DFT results

[r²SCAN+rVV10] BiCuO2 (bismuth copper oxide) [#11], (11-2) surface plane, BiO-terminated, with CuO beneath: displacement of surface bismuth atoms away from the middle of the slab = -0.18 Å, displacement of surface oxygen atoms away from the middle of the slab = -0.10 Å